Simulation summary

1. 10H-SiC in P3m1, no. 156, +3.6% biaxial strain in the (0001) plane, other dimensions held: MEAM (force field) strain energy Es 48.78 meV/atom, average in-plane stress (tensile positive) 19.50 GPa
2. Al4PAs3 in Amm2, +3.6% shear strain between [001] and [010]: DFT (PBEsol) strain energy Es 4.791 meV/atom, τ 1.916 GPa
3. perovskite GdScO3, -0.8% uniaxial strain along [010]: PET-OMat-S (machine-learned potential) strain energy Es 0.389 meV/atom, stress along the uniaxial loading direction (positive for tension) -1.271 GPa
4. 1T-SnSe2 in P-3m1, +1.5% uniaxial strain along [11-20]: PBE+D3(BJ) strain energy Es 1.515 meV/atom, stress along the uniaxial loading direction (positive for tension) 1.249 GPa